Task: estimate the Boltzmann equation in r²SCAN result for TlPd$_{2}$S$_{3}$ in P-3m1.
Answer: wave-like tunneling fraction of the lattice thermal conductivity at 300 K calculated with r2SCAN 10 %, ratio of κ$_{L}$ in the most conductive direction to that in the least conductive at 300 K (Boltzmann transport, r²SCAN) 6.65, smallest eigenvalue of the κ$_{L}$ tensor at 300 K (r2SCAN-BTE) 0.36 W/m·K, mean phonon Γ/ω (r2SCAN, 300 K) 2.0 % and mean κ$_{lat}$ at T = 300 K obtained by solving the phonon Boltzmann equation with r2SCAN force constants 1.72 W/m·K

Task: estimate the DFT-r2SCAN result for Pd$_{4}$Al$_{3}$Ge in R3.
Answer: magnetization M 0.00 μB/atom

Q: What does DFT-HSE06 give for Ba$_{3}$Mo$_{2}$O$_{9}$ in R-3c?
A: The heat of formation is -2.57 eV atom⁻¹.

Task: estimate the strained cells' stresses (r²SCAN+rVV10) result for GeSi$_{7}$ in P-43m.
Answer: P-wave modulus (AMSET input) 185 GPa

Task: estimate the DFT-r2SCAN result for a (100)-oriented Sc$_{2}$MgGe$_{2}$ surface in P4/mbm.
Answer: surface formation energy 1.30 J m-2

Q: What does r²SCAN+rVV10, averaged at 300 K give for MgCd7Te8 in F-43m?
A: The avg. m$_{h}$* is 0.62 m_e.

Task: estimate the r²SCAN+rVV10 result for LiAsF$_{6}$ in R-3.
Answer: heat of formation -2.63 eV atom⁻¹

Task: estimate the DFT-r2SCAN result for Hf2(CN2)N2 in P-3m1.
Answer: conduction-band effective mass 0.89 m_e

Task: estimate the Boltzmann equation in PET-OMat, on a structure that the potential relaxed and DFT didn't result for MnHfCl$_{6}$ in P-31c (temperature: 300).
Answer: average phonon linewidth-to-frequency ratio at 300 K from the Boltzmann transport equation with a machine-learned interatomic potential 7.00 %, MLIP-BTE fraction of phonon thermal conductivity arising from intermode tunneling at 300 K 10.00 %, four-phonon scattering fraction for heat-carrying phonons at 300 K (BTE, MLIP) 18.0 % and MLIP-BTE mean free path Λ$_{50}$ at 50% thermal conductivity accumulation at 300 K 18.8 nm

Q: What does DFT-HSE06 give for Ba$_{5}$Sb$_{2}$O$_{2}$ in P4/mmm?
A: The computed energy band gap is 0.87 eV.

Q: What does r²SCAN+rVV10 give for Ag$_{2}$ZnIn$_{2}$S$_{5}$ in C222$_{1}$?
A: The density is 4.81 g cm⁻³, the energy relative to competing phases is 13 meV/atom and the cohesive energy per atom is 3.49 eV atom⁻¹.

Q: What does strained cells' levels (r²SCAN, without spin-orbit coupling) give for greenockite (CdS)?
A: The hole deformation potential is 1.6 eV.

Q: What does DFT-r2SCAN give for Sm2TlH2 in I4/mmm?
A: The hyperbolic bandwidth is 0.00 eV, the CIELAB chroma is 4, the CIE L* is 76.1, the a* is -2, the color coordinate b* is -3 and the lowest principal plasma energy is 2.32 eV.

Q: What does r²SCAN, with independent particles give for ZrIrSn in P-62m?
A: The film extinction coefficient at 248 nm is 2.80 and the index of refraction of the film at 248 nm is 2.10.

Task: estimate the DFT-HSE06 result for Ca$_{11}$Al$_{14}$O$_{32}$ in C2.
Answer: computed energy band gap 4.92 eV

Q: What does DFT-r2SCAN give for Mg2GaSbO6 in R3 (temperature: 300)?
A: The maximum directional lattice thermal conductivity at 300 K from the Boltzmann transport equation with r2SCAN is 11.30 W/m·K, the isotope-pure κ$_{ph}$ at T = 300 K, averaged over directions (BTE, r2SCAN) is 11.07 W/m·K, the four-phonon scattering fraction for heat-carrying modes at 300 K from the Boltzmann transport equation with r2SCAN is 3.3 %, the thermal-conductivity-weighted median phonon mean free path at 300 K from r2SCAN BTE calculations is 65.9 nm, the r2SCAN-BTE κ$_{l}$ ∥ a at 300 K is 11.30 W/m·K and the b-axis lattice thermal conductivity at 300 K from the Boltzmann transport equation with r2SCAN is 11.30 W/m·K.

Task: estimate the DFT-r2SCAN result for Sr$_{2}$CaO$_{3}$ in Fddd.
Answer: r2SCAN-BTE κ$_{l}$ ∥ a at 300 K 6.31 W/m·K, b-axis lattice thermal conductivity at 300 K from the Boltzmann transport equation with r2SCAN 6.66 W/m·K, c-axis κ$_{lat}$ at 300 K from first-principles Boltzmann transport (r²SCAN) 5.69 W/m·K, thermal-conductivity-weighted median phonon mean free path at 300 K from r2SCAN BTE calculations 79.6 nm, isotope-pure κ$_{ph}$ at T = 300 K, averaged over directions (BTE, r2SCAN) 6.23 W/m·K and four-phonon scattering fraction for heat-carrying modes at 300 K from the Boltzmann transport equation with r2SCAN 6.2 %

Q: What does DFT-r2SCAN give for V$_{7}$Ir in Im-3m?
A: The modulus of rigidity (G) is 42 GPa and the Young modulus is 118 GPa.

Task: estimate the DFT-r2SCAN result for In$_{2}$AlAs$_{3}$ in I-4m2.
Answer: computed energy band gap 0.79 eV

Q: What does DFT-r2SCAN give for Sc$_{8}$C$_{3}$OS$_{4}$ in R-3m?
A: The volume is 14.9 Å³ per atom.

Q: What does HSE06 with spin-orbit coupling give for CaGeO$_{3}$ in Pbca?
A: The difference between the direct and fundamental band gaps (HSE06+SOC) is 0.00 eV and the SOC-induced band gap narrowing (HSE06) is 0.00 eV.

Task: estimate the DFT-HSE06 result for CaB$_{2}$C$_{2}$ in I4/mcm.
Answer: lattice thermal conductivity κ$_{a}$ at 300 K (Boltzmann transport, HSE06 hybrid functional) 47.13 W/m·K, κ$_{lat}$ along the b axis at 300 K from the phonon Boltzmann equation in HSE06 47.13 W/m·K, lattice part of the thermal conductivity parallel to c at 300 K (Boltzmann transport theory, HSE06 hybrid DFT) 14.17 W/m·K, HSE06 BTE mean free path Λ$_{50}$ at 50% thermal conductivity accumulation at 300 K 28.0 nm, isotropic average of κ$_{l}$ at 300 K in the absence of isotopic disorder (HSE06 Boltzmann transport calculation) 40.43 W/m·K and proportion of heat-carrying phonon scattering due to 4-phonon interactions at 300 K (Peierls-Boltzmann equation, HSE06 hybrid functional) 7.6 %

Task: estimate the strained cells' levels (r²SCAN, without spin-orbit coupling) result for Sr2CeO4 in Pbam.
Answer: deformation potential Ξ of the conduction band 0.4 eV

Q: What does r²SCAN+rVV10 give for PrMo2Si2C in P4/mmm?
A: The modulus of rigidity (G) is 105 GPa and the Young modulus is 265 GPa.